Q: What does r2SCAN give for Ca2Rh5B4 (Fmmm)?
A: The magnetic moment is 0.00 μB/atom.

Q: What does r2SCAN give for tetragonal CaZrNi2Bi2 (P-4m2)?
A: The magnetic moment is 0.00 μB/atom.

Q: What does r2SCAN give for U2Os3Si (P63/mmc) (remark: the magnetic order is undecided)?
A: The magnetic moment is 0.44 μB/atom.

Task: estimate the r2SCAN+rVV10 result for cubic Cs2IrBr6 (Fm-3m).
Answer: magnetic moment 0.11 μB/atom

Task: estimate the r2SCAN result for TaCr2C2 (Cmcm).
Answer: magnetic moment 0.00 μB/atom

Task: estimate the r2SCAN+U result for orthorhombic Fe3GeO6 (Ima2).
Answer: magnetic moment 0.90 μB/atom

Task: estimate the r2SCAN result for Rh2IrO6 (P21/c) (remark: the magnetic order is undecided).
Answer: magnetic moment 0.08 μB/atom

Q: What does r2SCAN give for trigonal Fe2Os (P-3m1)?
A: The magnetic moment is 0.00 μB/atom.

Q: What does r2SCAN give for triclinic Hf2GeO6 (P-1)?
A: The magnetic moment is 0.00 μB/atom.

Task: estimate the r2SCAN+D3 result for tetragonal LiCl·6H2O (I-4).
Answer: magnetic moment 0.00 μB/atom

Q: What does r2SCAN give for hexagonal UTaN2 (P63/mmc)?
A: The magnetic moment is 0.00 μB/atom.

Task: estimate the r2SCAN+D4 result for ScMoO4(IO3) (P-1).
Answer: magnetic moment 0.00 μB/atom